Computed values

At the BEEF-vdW, on RPBE's structures level, Ti<sub>2</sub>Ge(0 0 1) (I4/mmm) (slab: large) shows an adsorption energy ΔE_Cl calculated with the BEEF-vdW functional of -2.01 eV, a BEEF-vdW adsorption energy of OH of -1.46 eV and a BEEF-vdW adsorption energy of Cl relative to that of OH of -0.55 eV. According to BEEF-vdW, on RPBE's structures, AuZn<sub>3</sub>(10-10) (P6<sub>3</sub>/mmc) (slab: large) (remark: relaxed again to a volume 8% larger than its try's) has an adsorption energy ΔE_Cl calculated with the BEEF-vdW functional of -0.73 eV, a BEEF-vdW adsorption energy of OH of -0.04 eV and a BEEF-vdW adsorption energy of Cl relative to that of OH of -0.69 eV. At the BEEF-vdW, on RPBE's structures level, NaNi<sub>2</sub>S<sub>2</sub>(10-11) (P-3m1) shows an adsorption energy ΔE_Cl calculated with the BEEF-vdW functional of -0.78 eV. At the BEEF-vdW, on RPBE's structures level, Hf<sub>3</sub>Ni<sub>4</sub>As<sub>4</sub>(0 1 0) (Pm) (slab: large) shows an adsorption energy ΔE_Cl calculated with the BEEF-vdW functional of -2.34 eV. According to BEEF-vdW, on RPBE's structures, Mg<sub>4</sub>Rh<sub>3</sub>Zn(1 0 0) (I4/mmm) (slab: large) has an adsorption energy ΔE_Cl calculated with the BEEF-vdW functional of -1.64 eV, a BEEF-vdW adsorption energy of OH of -1.12 eV and a BEEF-vdW adsorption energy of Cl relative to that of OH of -0.52 eV. At the BEEF-vdW, on RPBE's structures level, Al<sub>8</sub>Si(3 0 1) (I4/mmm) (slab: large) shows an adsorption energy ΔE_Cl calculated with the BEEF-vdW functional of -1.36 eV.